Calculations on RbAgB2F8 in Amm2 with PET-MAD-S 1.6+D3(BJ) (machine-learned potential) (remark: doubtful: the cell and its end members may not have kept one structure) yield an energy of mixing from RbBF4 and AgBF4 in the Cmcm structure of 25.10 meV/atom.